With PBEsol, we obtain for the (110) surface of MnRhSb [F-43m] (4.2 Å film) a net spin moment of 1.3 Bohr magnetons per atom.

Calculations on the (110) tetragonal Au₃TiMg₂ surface [No. 123] (8.9 Å film) with r2SCAN yield a net spin moment of 0.2 Bohr magnetons per atom.

Calculations on the (110) tetragonal Ga₂Co₃ surface [No. 123] (4.0 Å film) with HSE06 (remark: doubtful: the cells may be in different spin or electronic states, so their differences needn't come from the stated change) yield a net spin moment of 1.0 Bohr magnetons per atom.

Calculations on tetragonal Co₈W [No. 139] with HSE06 yield a net spin moment of 1.7 Bohr magnetons per atom.